MoAs (11-20) surface (P-6m2), 8.3 Å film
functional: HSE06 hybrid DFT
computed band gap: 0.00 eV

Nb6Mo5Mn (Immm), (001) surface, 20.2 Å film
functional: HISS
computed band gap: 0.00 eV

Zr₂Mn₂CGe₂ (1 0 0) surface (I4/mmm), 7.6 Å film
functional: HSE06 hybrid DFT
computed band gap: 0.00 eV

In₂Sr₂O₅ (1 0 0) surface (C2/m), 14.4 Å film
functional: HSEsol
computed band gap: 2.60 eV

VYN₂ (P6₃/mmc)
functional: HSE06 hybrid DFT
computed band gap: 0.32 eV

Mg₂Cu₄SiGeSe₈ (Amm2)
functional: MN12-SX
computed band gap: 1.35 eV

RhCaGeSi₂ (I4mm)
functional: BLYP
computed band gap: 0.00 eV

In₂V₃Ti (Amm2)
functional: rSCAN
computed band gap: 0.00 eV

GaInNAs (0 1 0) surface (Cm), 3.7 Å film
functional: r2SCAN meta-GGA
computed band gap: 1.82 eV

RbHS (11-20) surface (R3m), 10.3 Å film
functional: HSE12s
computed band gap: 3.92 eV

ZnHgSe₂ (0 1 0) surface (Cm), 8.3 Å film
functional: HISS
computed band gap: 2.19 eV

In7Ag (P-6m2)
functional: HSE06 hybrid DFT
computed band gap: 0.00 eV

BeSnPBi (Cc)
functional: HSE12
computed band gap: 0.58 eV

CuNi₂Ru (11-20) surface (R3m), 6.4 Å film
functional: HSE06 hybrid DFT
computed band gap: 0.00 eV

VO, (11-20) film, about 9 Å thick, with S for the outermost O
functional: HSE06 hybrid DFT
computed band gap: 0.00 eV

Rh₅V₄ (I4/mmm)
functional: HSE06 hybrid DFT
computed band gap: 0.00 eV